Calculated properties

| formula | case | method | remark | result |
|---|---|---|---|---|
| GaN(10-10) with one NH2 adsorbed at each top-layer Ga site and one H at each top-layer N site | surface N atom (bonded to 3 H and Ga; donating an H bond to N, donating an H bond to O; 0.1 Å above the adsorbate-free surface's top heavy atom) beside reacted acetylacetone (enol) (split into C5H7O2 (with no bond to the surface) and H (on N)), coverage 1.01 per nm² | r2SCAN+rVV10 | other products may be lower | shortest bond length N-H 1.02 Å; longest bond length N-H 1.05 Å; bond length N-Ga 1.97 Å; hydrogen-bond length from H to its acceptor (donated to N) 1.85 Å; hydrogen-bond length from H to its acceptor (donated to O) 1.80 Å |
| Si(100)-(2×1) with every dimer capped by one NH2 and one H, the NH2 groups aligned on one side of the row | surface N atom (bonded to 2 H and Si, and to Ga of the adsorbate; donating an H bond to N; 0.1 Å below the adsorbate-free surface's top heavy atom) beside intact adsorbed GaEt3, coverage 0.85 per nm² | r2SCAN+rVV10 | - | shortest bond length N-H 1.02 Å; longest bond length N-H 1.03 Å; bond length N-Si 1.80 Å; bond length N-Ga (to the adsorbate) 2.17 Å; hydrogen-bond length from H to its acceptor (donated to N) 2.30 Å |